Computed values

When gaseous TiF(OH) (name: fluoro(hydroxo)titanium) is calculated with ωB97X-D3(BJ), the r(Ti-F) is 1.825 Å, the r(Ti-O) is 1.814 Å and the fluorine–titanium–oxygen angle is 152 °.